We ran HSE06 at r²SCAN's lattice on a vacancy of O next to interstitial H in cubic Sc2O3 (Ia-3) (charge 0, C1 symmetry) (remark: the H fills the vacancy) and found that its mean H–Sc distance (defect H to 2 Sc neighbours) is 2.097 angstrom.